Task: estimate the PBEsol result for tetragonal HgAg2GeS4 (I-42m) (-1% biaxial strain in the (001) plane).
Answer: lowest optical phonon frequency at Γ (imaginary shown as negative) 24.86 1/cm

Q: What does PET-OMat-S (machine-learned potential) give for trigonal intermetallic MgPd3Au2 (P-3m1) (on the lattice of MgPd3Cu2)?
A: The lowest optical phonon frequency at Γ (imaginary shown as negative) is 98.89 1/cm.

Q: What does r²SCAN give for rhombohedral AlIn3SbAs3 (R3m)?
A: The lowest optical phonon frequency at Γ (imaginary shown as negative) is 36.52 1/cm.

Q: What does r2SCAN+D3(BJ) give for hexagonal magnesium molybdenum nitride MgMoN2 (P6_3/mmc) (+6.75% shear strain between [0001] and [11-20])?
A: The lowest optical phonon frequency at Γ (imaginary shown as negative) is 118.9 1/cm, the one-third of the trace of the high-frequency dielectric tensor is 11.17 and the long-wavelength refractive index n∞ averaged over polarisation directions is 3.342.